a Ga dangling bond (backed by two As and one O) with Si in place of the Ga near the interface of Al2O3 on Ga-terminated GaAs(001) (0.5 Å into the GaAs from interface 2, the lower cation-terminated (001) face of GaAs against Al2O3) was studied in HISS (remark: one site in one model; shallow levels aren't counted), where its stable charge with the Fermi level at the VBM of GaAs equals 1 e and its stable charge with the Fermi level at the CBM of GaAs equals 0.00 e.
Within HISS, H interstitial near the polar-face interfaces of SiO₂ on 4H-SiC, model 3 (2.4 Å into the amorphous SiO2 from interface 2, the C face, (000-1), of 4H-SiC against SiO2, bonded to 1 O at charge +1, bonded to 1 O at charge -1, Fermi level at the VBM of 4H-SiC, against H2 molecules) (remark: one site in one model; its depth differs with its charge; not checked against measurements) is found to have a formation energy (charge +1) of -1.25 eV.